DFT results

- densified form of amorphous SiO2, one NH3 molecule, one amorphous cell, at its Si11O11 ring bottleneck, nearest atom 2.13 Å from the center in the gas-free matrix, minimum penetrant–matrix distance H–O 1.93 Å: r2SCAN+rVV10 (remark: not checked against measurements; the glass is a bond-switching model; a lower path may be missing) gas permeation barrier, taken as the maximum insertion energy along the easiest path through the glass with respect to the free gas 0.68 eV, overall diffusion barrier along the optimal minimum-energy path (MEP) through the glass, referenced to the lowest-energy site 1.29 eV, zero-point vibrational energy correction to the permeation barrier height 0.13 eV
- porous OSG (SiCOH) network of composition Si27C18O45H54 with three Si atoms for every two methyl groups, one HCl molecule, diffusion bottleneck in a single cell, its center 3.03 Å from the closest atom of the guest-free glass, closest contact d(H···H) = 2.36 Å: PBE0-D3(BJ) on r2SCAN+rVV10 geometries (remark: not checked against measurements; the glass is a bond-switching model; the gas only turns or shifts at the saddle; the top is approximate, as no saddle converged) gas permeation barrier, taken as the maximum insertion energy along the easiest path through the glass with respect to the free gas -0.24 eV, overall diffusion barrier along the optimal minimum-energy path (MEP) through the glass, referenced to the lowest-energy site 0.19 eV
- organosilicate glass (SiCOH) with one methyl group to each Si (modelled as Si22C22O33H66), one CO molecule, at one cell's bottleneck, centred 1.75 Å from the nearest atom of the undisturbed glass, closest contact C to H 2.43 Å: rev-vdW-DF2 on r2SCAN+rVV10 geometries (remark: not checked against measurements; the glass is a bond-switching model; what the saddle joins is unconfirmed; the top is approximate, as no saddle converged) gas permeation barrier, taken as the maximum insertion energy along the easiest path through the glass with respect to the free gas 0.12 eV, overall diffusion barrier along the optimal minimum-energy path (MEP) through the glass, referenced to the lowest-energy site 0.31 eV
- OH-containing amorphous SiO2 (OH/Si molar ratio 1/6, cell composition Si36O75H6), one CO2 molecule: PBE0-D3(BJ) on r2SCAN+rVV10 geometries (remark: not checked against measurements; the glass is a bond-switching model; in some cells a lower path may be missing) median percolation barrier for permeation through 5 glass cells, each measured from the free gas 0.60 eV, overall diffusion barrier along the optimal minimum-energy path (MEP) through the glass, referenced to the lowest-energy site (5-cell median) 0.96 eV
- amorphous BN with sp² bonding, one He atom, one amorphous cell, at its B7N7 ring bottleneck, nearest atom 2.01 Å from the center in the gas-free matrix, minimum penetrant–matrix distance He–N 2.16 Å: rev-vdW-DF2 on r2SCAN+rVV10 geometries (remark: not checked against measurements; the glass is a bond-switching model) gas permeation barrier, taken as the maximum insertion energy along the easiest path through the glass with respect to the free gas 1.08 eV, overall diffusion barrier along the optimal minimum-energy path (MEP) through the glass, referenced to the lowest-energy site 1.15 eV
- hydrogenated a-SiCN containing 21 atom % H (Si46N32C26H28 supercell), one Ne atom, at the bottleneck of one simulation cell, in a ring of 8 Si, 4 C and 4 N atoms, centered 1.64 Å from the nearest atom of the unperturbed glass, shortest contact Ne–H 1.97 Å: r2SCAN on r2SCAN+rVV10 geometries (remark: not checked against measurements; the glass is a bond-switching model; the top is approximate, as no saddle converged) gas permeation barrier, taken as the maximum insertion energy along the easiest path through the glass with respect to the free gas 0.82 eV, overall diffusion barrier along the optimal minimum-energy path (MEP) through the glass, referenced to the lowest-energy site 0.88 eV
- fluorinated silicate glass (SiOF) containing 7 at.% F (Si36F8O68 cell), one NH3 molecule, at the diffusion-path bottleneck for a single cell, surrounding ring of 10 Si and 10 O, nearest atom of the undisturbed glass 1.72 Å from the centre, closest gas–glass pair N–Si at 2.00 Å: rev-vdW-DF2 on r2SCAN+rVV10 geometries (remark: not checked against measurements; the glass is a bond-switching model) gas permeation barrier, taken as the maximum insertion energy along the easiest path through the glass with respect to the free gas 0.21 eV, overall diffusion barrier along the optimal minimum-energy path (MEP) through the glass, referenced to the lowest-energy site 0.66 eV
- Si42C10O64 model of amorphous silicon oxycarbide containing 9 at.% carbon and no hydrogen, one NH3 molecule, at one supercell's bottleneck, ringed by 14 Si, 2 C and 12 O atoms and centred 2.97 Å from the nearest atom of the empty host, with a closest H–O contact of 2.45 Å: rev-vdW-DF2 on r2SCAN+rVV10 geometries (remark: not checked against measurements; the glass is a bond-switching model; for the intact gas, which may also react with the glass; a lower path may be missing) gas permeation barrier, taken as the maximum insertion energy along the easiest path through the glass with respect to the free gas -0.21 eV, overall diffusion barrier along the optimal minimum-energy path (MEP) through the glass, referenced to the lowest-energy site 0.48 eV
- organosilicate glass (SiCOH) with CH3/Si = 1/3 (Si30C10O55H30 model), one Cl2 molecule, in the limiting constriction of one cell, whose centre lies 1.52 Å from the nearest atom of the undistorted network, shortest contact 2.46 Å for Cl···H: rev-vdW-DF2 on r2SCAN+rVV10 geometries (remark: not checked against measurements; the glass is a bond-switching model; a lower path may be missing) gas permeation barrier, taken as the maximum insertion energy along the easiest path through the glass with respect to the free gas 0.52 eV, overall diffusion barrier along the optimal minimum-energy path (MEP) through the glass, referenced to the lowest-energy site 0.98 eV
- borophosphosilicate glass (Si28B6P4O75, B:P:Si = 3:2:14), one triplet O2 molecule, at one cell's bottleneck, in a ring of 5 Si, 1 B, 1 P and 7 O atoms, centred 2.21 Å from the nearest atom of the undisturbed glass, closest contact O to B 2.46 Å: PBE0-D3(BJ) on r2SCAN+rVV10 geometries (remark: not checked against measurements; the glass is a bond-switching model; the search can miss sites where the gas takes an electron or reacts) gas permeation barrier, taken as the maximum insertion energy along the easiest path through the glass with respect to the free gas 0.59 eV, overall diffusion barrier along the optimal minimum-energy path (MEP) through the glass, referenced to the lowest-energy site 0.77 eV
- organosilicate glass (SiCOH) with CH2 as a quarter of its bridges (modelled as Si32C16O48H32), one H2O molecule, at one cell's bottleneck, in a ring of 9 Si, 3 C and 6 O atoms, centred 0.74 Å from the nearest atom of the undisturbed glass, closest contact H to H 1.85 Å: r2SCAN on r2SCAN+rVV10 geometries (remark: not checked against measurements; the glass is a bond-switching model) gas permeation barrier, taken as the maximum insertion energy along the easiest path through the glass with respect to the free gas 0.56 eV, overall diffusion barrier along the optimal minimum-energy path (MEP) through the glass, referenced to the lowest-energy site 0.96 eV
- amorphous Ta2O5 network, one H2 molecule, one amorphous cell, at its Ta5O5 ring bottleneck, nearest atom 1.83 Å from the center in the gas-free matrix, minimum penetrant–matrix distance H–O 2.14 Å: r2SCAN on r2SCAN+rVV10 geometries (remark: not checked against measurements; a learned potential made the glass) gas permeation barrier, taken as the maximum insertion energy along the easiest path through the glass with respect to the free gas 0.40 eV, overall diffusion barrier along the optimal minimum-energy path (MEP) through the glass, referenced to the lowest-energy site 0.42 eV
- a-SiN:H with 20 at.% H (Si44N62H26 model), one H2O molecule: r2SCAN on r2SCAN+rVV10 geometries (remark: not checked against measurements; the glass is a bond-switching model; for the intact gas, which may also react with the glass; may be too low, as a cell with no path isn't counted; in some cells the gas reacts beyond the saddle) median percolation barrier for permeation through 4 glass cells, each measured from the free gas 1.50 eV, overall diffusion barrier along the optimal minimum-energy path (MEP) through the glass, referenced to the lowest-energy site (4-cell median) 2.03 eV
- BSG (Si30B8O72, B:Si = 4:15), one H2 molecule, one amorphous cell, at its Si7O7 ring bottleneck, nearest atom 2.06 Å from the center in the gas-free matrix, minimum penetrant–matrix distance H–O 2.16 Å: rev-vdW-DF2 on r2SCAN+rVV10 geometries (remark: not checked against measurements; the glass is a bond-switching model) gas permeation barrier, taken as the maximum insertion energy along the easiest path through the glass with respect to the free gas 0.32 eV, overall diffusion barrier along the optimal minimum-energy path (MEP) through the glass, referenced to the lowest-energy site 0.46 eV
- amorphous Si4O5N2, one CO2 molecule, at one cell's bottleneck, in a ring of 8 Si, 3 N and 5 O atoms, centred 1.88 Å from the nearest atom of the undisturbed glass, closest contact C to O 2.39 Å: PBE0-D3(BJ) on r2SCAN+rVV10 geometries (remark: not checked against measurements; a learned potential made the glass; for the intact gas, which may also react with the glass) gas permeation barrier, taken as the maximum insertion energy along the easiest path through the glass with respect to the free gas 1.11 eV, overall diffusion barrier along the optimal minimum-energy path (MEP) through the glass, referenced to the lowest-energy site 1.34 eV
- amorphous Si3N4 network, one He atom: r2SCAN on r2SCAN+rVV10 geometries (remark: not checked against measurements; a learned potential made the glass) median percolation barrier for permeation through 5 glass cells, each measured from the free gas 2.25 eV, overall diffusion barrier along the optimal minimum-energy path (MEP) through the glass, referenced to the lowest-energy site (5-cell median) 2.08 eV
- amorphous Si2N2O network, one Ne atom: rev-vdW-DF2 on r2SCAN+rVV10 geometries (remark: not checked against measurements; a learned potential made the glass) median percolation barrier for permeation through 5 glass cells, each measured from the free gas 1.92 eV, overall diffusion barrier along the optimal minimum-energy path (MEP) through the glass, referenced to the lowest-energy site (5-cell median) 1.79 eV
- PSG with a cation fraction P/(P + Si) of 1/9 (model Si32P4O74), one HCl molecule, one amorphous cell, at its Si8O8 ring bottleneck, nearest atom 2.17 Å from the center in the gas-free matrix, minimum penetrant–matrix distance H–O 2.29 Å: r2SCAN+rVV10 (remark: not checked against measurements; the glass is a bond-switching model; for the intact gas, which may also react with the glass) gas permeation barrier, taken as the maximum insertion energy along the easiest path through the glass with respect to the free gas 1.08 eV, overall diffusion barrier along the optimal minimum-energy path (MEP) through the glass, referenced to the lowest-energy site 1.56 eV, zero-point vibrational energy correction to the permeation barrier height 0.06 eV
- hydrogenated amorphous carbon with 36 atomic percent hydrogen (simulated as C96H54), one triplet O2 molecule, bottleneck of one supercell, 23-atom C ring, centered 1.54 Å from the nearest atom of the pristine host, shortest guest–host distance 2.02 Å for O···H: r2SCAN+rVV10 (remark: not checked against measurements; the glass is a bond-switching model; the search can miss sites where the gas takes an electron or reacts; the top is approximate, as no saddle converged) gas permeation barrier, taken as the maximum insertion energy along the easiest path through the glass with respect to the free gas 1.27 eV, overall diffusion barrier along the optimal minimum-energy path (MEP) through the glass, referenced to the lowest-energy site 1.33 eV, zero-point vibrational energy correction to the permeation barrier height 0.04 eV
- hydrogenated a-SiCN containing 39 atom % H (Si36N22C28H54 supercell), one NH3 molecule, passing through a ring of 13 Si, 10 C and 3 N at one cell's bottleneck, centered 1.84 Å from the nearest atom of the glass before gas insertion, closest approach H to H 2.01 Å: PBE0-D3(BJ) on r2SCAN+rVV10 geometries (remark: not checked against measurements; the glass is a bond-switching model) gas permeation barrier, taken as the maximum insertion energy along the easiest path through the glass with respect to the free gas 0.36 eV, overall diffusion barrier along the optimal minimum-energy path (MEP) through the glass, referenced to the lowest-energy site 0.86 eV
- non-crystalline SiOCN with 11 atom % H (represented by Si40O40N18C10H14), one Xe atom: rev-vdW-DF2 on r2SCAN+rVV10 geometries (remark: not checked against measurements; the glass is a bond-switching model) median percolation barrier for permeation through 5 glass cells, each measured from the free gas 2.50 eV, overall diffusion barrier along the optimal minimum-energy path (MEP) through the glass, referenced to the lowest-energy site (5-cell median) 2.84 eV
- non-crystalline SiBCN with 8 atom % H (represented by Si28B24N54C8H10), one CO2 molecule, in the limiting constriction of one cell, whose centre lies 2.43 Å from the nearest atom of the undistorted network, shortest contact 1.92 Å for O···H: r2SCAN on r2SCAN+rVV10 geometries (remark: not checked against measurements; the glass is a bond-switching model; for the intact gas, which may also react with the glass; the gas reacts beyond the saddle) gas permeation barrier, taken as the maximum insertion energy along the easiest path through the glass with respect to the free gas 0.86 eV, overall diffusion barrier along the optimal minimum-energy path (MEP) through the glass, referenced to the lowest-energy site 1.14 eV
- amorphous Al2SiO5 network, one N2 molecule: PBE0-D3(BJ) on r2SCAN+rVV10 geometries (remark: not checked against measurements; a learned potential made the glass; in some cells a lower path may be missing, or the top is approximate, as no saddle converged) median percolation barrier for permeation through 5 glass cells, each measured from the free gas 2.89 eV
- amorphous SiOₓ with x = 1.75 (modelled as Si40O70), one H2O molecule, at one cell's bottleneck, in a ring of 7 Si and 6 O atoms, centred 1.98 Å from the nearest atom of the undisturbed glass, closest contact H to O 1.80 Å: PBE0-D3(BJ) on r2SCAN+rVV10 geometries (remark: not checked against measurements; the glass is a bond-switching model) gas permeation barrier, taken as the maximum insertion energy along the easiest path through the glass with respect to the free gas 0.47 eV, overall diffusion barrier along the optimal minimum-energy path (MEP) through the glass, referenced to the lowest-energy site 0.96 eV